Compound & Case & Functional & Remark & ¹H isotropic hyperfine coupling constant [MHz] & Principal value of A(¹H) with the smallest magnitude [MHz] & ¹H hyperfine coupling tensor principal component (intermediate in magnitude) [MHz] & Strongest principal hyperfine coupling to the hydrogen-1 nucleus [MHz] \\
\hline
a-InGaZnO$_{4}$ & H atom (neighbours Ga at 1.66 Å (which has 3 O), Zn at 1.96 Å (2 O), Zn at 2.04 Å (4 O); nearest O at 2.66 and 2.67 Å) at an O vacancy holding one H (charge 0; as H on metal; the missing O was bonded to 1 Ga and 2 Zn; nearest metals Zn at 1.9 Å, Ga at 1.9 Å, Zn at 2.2 Å, Ga at 2.8 Å and Zn at 2.9 Å) & HSE06 on r²SCAN geometries & not checked against measurements; a learned potential made the glass; the structure isn't a minimum in HSE06; this form is never the stable one in HSE06 & 48.4 & 41.9 & 43.0 & 60.4 \\
amorphous In-Ga-Zn-O (In:Ga:Zn = 1:3:2) & H atom (neighbours Ga at 1.58 Å (which has 4 O), Zn at 2.09 Å (4 O); nearest O at 2.66 and 2.70 Å) at an O vacancy holding one H (charge 0; as H on metal; the missing O was bonded to 1 Ga and 3 Zn; nearest metals Zn at 1.4 Å, Ga at 1.8 Å, Ga at 3.2 Å, Zn at 3.4 Å and Ga at 3.6 Å) & HSE06 on r²SCAN geometries & not checked against measurements; a learned potential made the glass; this form is never the stable one in HSE06 & 1.4 & 0.4 & 0.5 & 3.1 \\